Computed values

* Rh6Mg2C(111) surface (Fm-3m, no. 225), film thickness 18.1 Å: HSE06 E_vac − EF 4.54 eV
* FeSn (iron monostannide), film, in (10-11) orientation,, thickness t ≈ 8 Å: r2SCAN density of states within about 0.2 eV of the Fermi energy 0.454 states/eV per atom, spin polarization around the Fermi energy -21.83 %, max. atomic spin moment ms 2.908 μB